| Formula | Space group | Case | Method | Remark | Result |
|---|---|---|---|---|---|
| KReF6 | Fm-3m | - | r²SCAN | - | magnetization M 0.2 μB per atom |
| RbNaPo | P4/nmm | - | PET-MAD-S 1.6 (machine-learned potential) | without LO-TO splitting | ω$_{max}$(Γ) 175 cm^-1 |
| GeSe | P6$_3$/mmc | - | MS2 | - | density of states within about 0.2 eV of the Fermi energy 0.138 states/eV per atom |
| Nb2V3Fe | R-3m | -0.8% biaxial strain in the (0001) plane | SCAN+rVV10 | - | density of states within about 0.2 eV of the Fermi energy 0.859 states/eV per atom |
| La2NTeF | C2/m | on the lattice of La2NSeF | r²SCAN | - | conduction-band effective mass 1.18 m0 |
| LaErLi2Si2 | P-3m1 | on the lattice of LaErCu2Si2 | GGA-PBEsol | - | mean nearest-neighbor separation 2.609 Å; mean distance between the lithium site and the 3 closest atoms 2.405 Å |
| Fe$_2$S$_3$ | R$\bar{3}$ | - | BEEF-vdW | - | calculated E$_g$ 0.0 eV |
| Sc$_2$ZnGeN$_4$ | I$\bar{4}$2m | - | N12 | without LO-TO splitting | ω$_{max}$(Γ) 708 cm^-1 |